rev-vdW-DF2 gives near-surface Si out-diffusion in Pt(111) (from the preferred subsurface site in the top 2.15 Å to the preferred adsorption site, at 2.1 Si atoms per nm²) (remark: not checked against measurements; metastable, as a structure with a displaced host atom lies lower; a lower route may have been missed; a lower minimum on the inner side makes the barrier from there higher; the saddle leads to a state with a displaced host atom) an overall barrier (without zero-point energy) of 0.53 eV, a zero-point correction to the barrier of -0.02 eV and a rate prefactor (300 °C) of 7.5e+12 s⁻¹.
DD-r²SCAN predicts that Sn on Ga's site next to a vacancy of Ga in zinc-blende GaAs (F-43m) (in its lowest form at each charge) has a lowest principal value of the elastic dipole (positive if it expands the crystal) (charge 0) of -2.8 eV, a middle principal value of the elastic dipole (positive if it expands the crystal) (charge 0) of -1.9 eV and a highest principal value of the elastic dipole (positive if it expands the crystal) (charge 0) of 2.6 eV.
HSE06 on r²SCAN geometries gives a Ga atom (bonded to 4 O at 1.81 to 1.88 Å) in amorphous In-Ga-Zn-O (In:Ga:Zn = 1:4:1) (sample 3, generated by quenching, no defect introduced) (remark: such values missed their lab check; a learned potential made the glass; the sign means little, as η is near 1) a quadrupole coupling C_Q of ⁷¹Ga of 15.3 MHz.
LAK on r²SCAN geometries gives a Ga atom (neighbours O at 1.81, 1.82 and 1.85 Å; nearest metal Zn at 2.99 Å; 1.72 Å from the defect) at an O vacancy with one H 3.3 Å away (charge 0; as H on metal; the missing O was bonded to 1 Ga and 3 Zn; the metals nearest to the vacant site are Ga at 1.7 Å, In at 1.9 Å, Zn at 2.2 Å, Ga at 3.3 Å and In at 3.8 Å) in amorphous In-Ga-Zn-O (In:Ga:Zn = 3:2:1) (remark: not checked against measurements; a learned potential made the glass; the isotropic part lacks core polarization; this form is never the stable one in HSE06) an isotropic ⁶⁹Ga hyperfine coupling of 804 MHz, a principal ⁶⁹Ga hyperfine value (smallest in size) of 751 MHz, a principal ⁶⁹Ga hyperfine value (middle in size) of 754 MHz and a principal ⁶⁹Ga hyperfine value (largest in size) of 906 MHz.
r²SCAN-D4/SMD//B3LYP-D4 gives the wet-etch step in which HF in water breaks the Ge-O bond of the GeO cluster model Ge(OH)-OGeOH (extra explicit H2O: 3, etchant: 1 M, path: second alternative to the lowest found, mechanism: associative) (remark: this method missed its lab check; rough, as a constrained structure stands in for a saddle) a Gibbs energy barrier at 25 °C (largest rise from the reactants or any minimum reached first) of 33.4 kJ/mol.
TASK gives a near-interface O vacancy with 2 N substituted for 2 O beside it, for amorphous SiO2 on amorphous InGaZnO4 (a-InGaZnO4 side of interface 2, d = 0.7 Å) (remark: one site in one model; one charge is only metastable; its depth differs with its charge; the same calculation in HSE06 missed its lab check) a transition level above valence band of amorphous InGaZnO4 (+3/+2) of -0.92 eV and a transition level above valence band of amorphous InGaZnO4 (0/-1) of 2.92 eV.
RPBE on r²SCAN geometries gives Sb incorporated on the Sc sublattice in ScAl (Pm-3m) (remark: not checked against measurements; may not be converged with the cell's size) a solution energy (against bulk Sb and bulk Sc) of 1.77 eV.
transition-state theory on RPBE with r²SCAN+rVV10's prefactor predicts that a C monomer on bare ZrN(100) (remark: the same calculation in r2SCAN+rVV10 missed its lab check on barriers; the program warned about an electronic state) has a rate per path of hopping in the easiest direction (25 °C) of 2e-19 s⁻¹, a rate per path of hopping in the easiest direction (100 °C) of 4.4e-13 s⁻¹, a rate per path of hopping in the easiest direction (250 °C) of 7.5e-06 s⁻¹ and a rate per path of hopping in the easiest direction (400 °C) of 0.077 s⁻¹.
HSE06 hybrid DFT gives a V_As defect in the vicinity of the interface between Al2O3 and the Ga-terminated (001) surface of GaAs (IF 1, upper cation-terminated (001) GaAs face against Al2O3, depth 1.7 Å in GaAs, NN: 4 Ga) (remark: one site in one model; a metastable level; the defect moves or rebonds away from this site; includes a wider rearrangement of the stack; a lower state of another sort isn't counted; not converged with the cell's size; this method missed its lab check) a transition level above valence band of GaAs (+1/0) of 0.91 eV, a transition level below conduction band of GaAs (+1/0) of 0.34 eV, a transition level above valence band of amorphous Al2O3 (+1/0) of 3.67 eV and a transition level below conduction band of amorphous Al2O3 (+1/0) of 1.77 eV.
rev-vdW-DF2 predicts that CH2C(C)CH2* → CH2CC* + CH2* on Al-terminated NiAl(100) has a C-C distance in the transition state (breaking bond) of 2.18 Å, a magnitude of the transition state's imaginary frequency (rigid slab) of 362 cm-1, a net Bader charge on the adsorbate in the transition state of -3.06 e and a zero-point correction to the forward barrier of -0.12 eV.
RPBE at r²SCAN's lattice predicts that a pair made of Si incorporated on the Ge sublattice and Si incorporated on the Ge sublattice in alpha-quartz GeO2 (P3_121) (charge state 0, C1 symmetry) has a mean distance from Si to 4 O neighbours (for the other of the defect's two Si) of 1.642 Å and a mean distance from Si to 4 O neighbours (for one of the defect's two Si) of 1.641 Å.
r²SCAN with half a core hole predicts that an O atom (neighbours Ga at 1.95 Å (which has 5 O), In at 2.14 Å (5 O), In at 2.23 Å (6 O)) in a-In-Ga-O (cation ratio In:Ga = 1:2) (defect-free quenched configuration #5, spectral broadening 1 eV, measured ZnO peak used as the energy calibration standard) (remark: not checked against measurements; a learned potential made the glass) has a peak cross-section of the O K-edge absorption (1st of 2 peaks) of 1.01 Mb and a peak cross-section of the O K-edge absorption (2nd of 2 peaks) of 1.08 Mb.
transition-state theory on ωB97M-V//r²SCAN+rVV10 predicts that the etch step (*Ge)3Ge(NH2) + HCl(g) → (*Ge)2GeCl(NH2) + *GeH (HCl breaking the Ge-Ge back bond) on Ge(111) with one H on each top Ge atom (cell area 1.25 nm²) (remark: r2SCAN+rVV10 missed its lab check on barriers; a higher saddle may lie on the way) has a log10 of the rate of crossing the barrier in s⁻¹ (from the gas at 1 Torr, per free site, 25 °C) of -23.0, a log10 of the rate of crossing the barrier in s⁻¹ (from the gas at 1 Torr, per free site, 250 °C) of -12.1, a log10 of the rate of crossing the barrier in s⁻¹ (from the gas at 1 Torr, per free site, 600 °C) of -6.1, a log10 of the rate constant of crossing the barrier in s⁻¹ (from the adsorbed state, 25 °C) of -21.0, a log10 of the rate constant of crossing the barrier in s⁻¹ (from the adsorbed state, 250 °C) of -6.4 and a log10 of the rate constant of crossing the barrier in s⁻¹ (from the adsorbed state, 600 °C) of 1.5.
ωB97M-V with measured sublimation enthalpies predicts that the gas–solid reaction WO2Cl2(g) + 2 NH3(g) -> W(s) + N2(g) + 2 HCl(g) + 2 H2O(g) (remark: this method missed its lab check) has a reaction enthalpy at 298 K of 0.93 eV.
optB88-vdW//rev-vdW-DF2 predicts that the reaction Mo(CH2CHCH2)Cp(CO)2* + O* → Mo(cyclo[CCHCHCHCH])(CH2CHCH2)(CO)2* + OH* on Mo(110) precovered with 4.6 O per nm² (A = 1.75 nm²) (remark: the same calculation in rev-vdW-DF2 missed its lab check on clean surfaces' barriers; the barrier may be too high, as the path starts above the reactants' lowest state; the clean surface's cell may differ in width) has an energy of the transition state less that on the clean surface, both relative to the gas of 1.19 eV.
PBEsol ΔSCF on r²SCAN+rVV10 geometries predicts that a C atom (in C6H14O2Ti; bonded to 3 H and C; 3.6 Å above the adsorbate-free surface's top heavy atom; one of 2 alike) of the adsorbed product of the step O-H* + O-Ti(OiPr)3* → (O)2Ti(OiPr)2* + iPrOH (earlier: Ti(OiPr)4 binds at O-H and loses OiPr as iPrOH) on hydroxylated monoclinic HfO2 (-111) facet with 2.3 terminal OH and 2.3 μ-OH groups per nm² (surface concentration Γ = 0.76 nm⁻²) (remark: not checked against measurements; the product may have lower forms) has a core-level C 1s binding-energy shift (relative to C bonded to 3 H and C in gaseous Ti(OiPr)4) of -0.18 eV.
HSE06-D3(BJ) on r²SCAN+rVV10 geometries predicts that a bilayer of MoSiGeN4 (N-Ge-N-Mo-N-Si-N from the bottom) on MoSi2N4 midway between AbBcBbA BaAcAaB and AbBcBbA CbBaBbC stacking (stacking written from the bottom layer up, anion sites capitalized, lattice mismatch fully accommodated by strain) (remark: not checked against measurements) has an electrostatic potential step (vacuum above minus below) of 600.1 mV.
r²SCAN+rVV10 predicts that the reaction CoCp2 → Co(C5H5)* + C5H5* (dissociative adsorption) on pristine Ru(0001) surface (surface supercell of 1.01 nm²) (remark: the saddle may be that of another motion) has a Bader charge of the reacting Co atom at the transition state of 0.75 e.
r²SCAN ΔSCF predicts that a Zn atom (neighbours O at 1.87, 1.94 and 1.96 Å; nearest metal Zn at 2.85 Å; 2.32 Å from the defect) at interstitial H (charge +1; as a hydroxyl; nearest metals Zn at 2.3 Å, Zn at 2.3 Å, Ga at 2.4 Å, Zn at 2.5 Å and Ga at 3.0 Å) in a-Ga-Zn-O (cation ratio Ga:Zn = 1:1) (remark: not checked against measurements; a learned potential made the glass; without the cell's charged background, about 0.2 eV higher per unit of positive charge) has a core-level Zn 2p binding-energy shift (relative to its element's mean in the defect-free film) of 0.91 eV.
rev-vdW-DF2//r²SCAN+rVV10 predicts that a neutral Te atom on Si's site in clean Si(001)-(2×1) with its surface layer replaced by Sb (surface supercell of 2.36 nm²) (remark: r2SCAN+rVV10 missed its lab check; includes a rearrangement of the surface) has a segregation energy from the ninth atomic layer to the third atomic layer (under a dimer row) (negative if favourable) of -0.27 eV and a segregation energy from the ninth atomic layer to the fourth atomic layer (between the dimer rows) (negative if favourable) of -0.12 eV.
HSE06 hybrid DFT predicts that a pair made of Y incorporated on the Zr sublattice and an O-site vacancy in zircon-type ZrSiO4 (charge 0, spin 1/2, about Cs symmetry, nucleus: Zr with 7 O at 2.08 to 2.25 Å, 3.14 Å from the atom with the most spin) (remark: this charge is never the stable one; the isotropic part is numerically unsure by about 3 MHz; the isotropic part lacks core polarization) has a principal ⁹¹Zr hyperfine value (smallest in size) of -0.86 MHz, a principal ⁹¹Zr hyperfine value (middle in size) of 6.92 MHz and a principal ⁹¹Zr hyperfine value (largest in size) of 7.68 MHz.
PBEsol at r²SCAN's lattice gives Be on Al's site next to O on N's site in wurtzite AlN (P63mc) (charge 0, Cs symmetry) a mean distance from Be to 3 N neighbours (for the defect's Be) of 1.722 Å and a mean distance from O to 3 Al neighbours (for the defect's O) of 1.861 Å.
DD-r²SCAN gives Sc on Hf's site next to interstitial H in HfZrO4 (Pc) (net spin 0 μB at charge 0 and 1 μB at charge -1) (remark: one charge is never the lowest (negative U); from an extrapolated curve; such barriers missed their lab check, and real ones can be far lower) a classical capture barrier from the configuration-coordinate curves (electron capture at charge 0) of 0.06 eV and a Marcus capture barrier (electron capture at charge 0) of 0.08 eV.
B3LYP-D4/C-PCM predicts that the first intermediate in the aqueous cleavage of the W-O bond of WO2(OH)-OWO2OH (a cluster model of WO3) by HF2⁻ (4 further explicit waters, etchant at 1 mol/L, a path on which the metal first binds the new group; at this point: with the bond whole and a new group other than water on the metal) has a W-O distance (bond to the leaving group) of 1.869 Å, a W-F distance (new bond) of 1.945 Å and an angle between the new bond and the bond to the leaving group of 152 degrees.
rev-vdW-DF2 predicts that the ZrSSe-on-ZrS2 bilayer, with the ZrSSe layer ordered Se-Zr-S upward, going from AbC AbC to AbC BcA stacking by sliding (stacking written from the bottom layer up, anion sites capitalized, lattice mismatch fully accommodated by strain) (remark: not checked against measurements) has a lattice constant of 3.685 Å, a change in the electrostatic potential step (vacuum above minus below) of 42.8 mV and a switchable 2D polarization (half the magnitude of the change in the vertical dipole per area) of 0.190 pC/m.
HSE06 hybrid DFT predicts that the oxygen-vacancy–fluorine complex near the interface of m-HfO2(001) grown on a-SiO2 (at a depth of 5.9 Å in monoclinic HfO2 from interface 1) (remark: one site in one model; shallow levels aren't counted) has a stable charge with the Fermi level at the VBM of monoclinic HfO2 of 1 e and a stable charge with the Fermi level at the CBM of monoclinic HfO2 of -1 e.
G0W0@ωB97X-D3(BJ)//ωB97X-D3(BJ) predicts that gaseous BCl3(PH3) (name: trichloro(phosphine)boron) has a binding energy of occupied level 1 (counted from the highest, with levels of like energy grouped) of 10.7 eV, a binding energy of occupied level 2 (counted from the highest, with levels of like energy grouped) of 11.2 eV, a binding energy of occupied level 3 (counted from the highest, with levels of like energy grouped) of 11.8 eV, a binding energy of occupied level 4 (counted from the highest, with levels of like energy grouped) of 14.1 eV, a binding energy of occupied level 5 (counted from the highest, with levels of like energy grouped) of 14.5 eV and a binding energy of occupied level 6 (counted from the highest, with levels of like energy grouped) of 16.2 eV.
r2SCAN meta-GGA gives fcc Cu symmetric tilt Σ5 (310)/[001] GB with Rh solute (1 solute atom per 0.81 nm²) (remark: only its sign was checked against measurements) a Rice-Wang change in the work of separation per solute atom (negative if embrittling) (solute at its most stable site on either fracture surface) of 0.29 eV and a change in the work of separation per area (solute at its most stable site on either fracture surface) of 0.06 J/m².
ωB97M-V//r²SCAN+rVV10 gives the ligand transfer F* + SiCl2(CH3)2 → Cl* + SiFCl(CH3)2, which hands Cl to a top Ga atom (originally bonded to 5 F) on fivefold site on the (01-12) surface of GaF3 (cell area 2.01 nm²) (remark: not checked against measurements) an energy of the most strongly bound state found (relative to the separated reactants) of -2.06 eV.
r²SCAN-D4//ωB97X-D3(BJ) gives an intermediate of the gas-phase ligand exchange MgCp2 + AlH3 → MgHCp + AlH2Cp (singlet, with both the reactant and the product bonds) (remark: not checked against measurements) an enthalpy at 298 K relative to the separated reactants of -93.7 kJ/mol.
transition-state theory on HSE06-D3(BJ)//r²SCAN+rVV10 with a ωB97M-V cluster correction predicts that the reaction O-SnCl3* + H2O → O-SnCl2(OH)* + HCl (co-reactant's ligand exchange; following O-H* + SnCl4 → O-SnCl3* + HCl; the grafted Sn is bonded to one O of the surface) on α-cristobalite SiO2(101) with 4.9 single silanols per nm² (1.63 nm² cell) (remark: r2SCAN+rVV10 missed its lab check on barriers; the products lie above the transition state) has a log10 of the rate constant of crossing the barrier in s⁻¹ (from the adsorbed state, 400 °C) of 5.0.
PBEsol ΔSCF on r²SCAN+rVV10 geometries gives an O atom (bonded to C, and to 2 La of the surface) of intact adsorbed acetic acid on hydroxylated hexagonal La2O3(0001), with 10.0 OH per nm² (coverage 0.83 per nm²) (remark: its lab check passed, but had no case like this; one of several forms of this termination; the surface is metastable, as it has a lower form; at best metastable, as a reacted form is lower; a bond of the surface opens; a little less sure, as it converged slowly) a core-level O 1s binding energy (from the vacuum level of the adsorbate-free surface, calibrated to one measured line) of 534.35 eV.